HSE gives interstitial K in HfZrO4 in P21 (an ordered alloy) a minimum K–O interatomic distance in charge state +1 of 2.28 angstrom and a minimum K–O interatomic distance in charge state 0 of 2.28 angstrom.

HSE gives K on Ga's site in α-Ga2O3 in R-3c a minimum K–O interatomic distance in charge state +1 of 2.29 angstrom, an off-center displacement of K (charge state +1) of 0.51 angstrom, a minimum K–O interatomic distance in charge state 0 of 2.26 angstrom, an off-center displacement of K (charge state 0) of 0.51 angstrom, a minimum K–O interatomic distance in charge state -1 of 2.23 angstrom and an off-center displacement of K (charge state -1) of 0.49 angstrom.